Calculated properties

GaIn2As2Sb in Imm2, (010) face, 6.4 Å thick film by HSE06+D3(BJ) -> theoretical smallest direct gap 1.276 eV
4H-SiC in P63mc by PBEsol -> theoretical smallest direct gap 3.253 eV; vs measured: SiC (cubic, F-43m): smallest direct gap 6.0 eV (300 K)